Simulation summary

BaHfN2 (I-42d)
functional: r2SCAN shifted to the HSE06 gap
photon energy at which the direct absorption coefficient reaches 1 μm⁻¹: 3.25 eV
calculated onset–gap separation (E_onset − E_gap): 0.14 eV
photon energy at which the direct absorption coefficient reaches 10 μm⁻¹: 3.51 eV
direct absorption coefficient at 589 nm: 0.00 per μm
ideal solar conversion efficiency of a 0.5 micron thick PV cell without phonon-assisted absorption: 2.4 %

KPb2Br5 (I4/mcm)
functional: r2SCAN+rVV10 shifted to the HSE06 gap
refractive index at 589 nm (E ⊥ c): 2.33
c-axis refractive index at 589 nm: 2.26
experiment: KPb2Br5 (monoclinic, P21/c): refractive index 2.247 (at 630 nm, greatest principal value), refractive index 2.189 (at 630 nm, least principal value)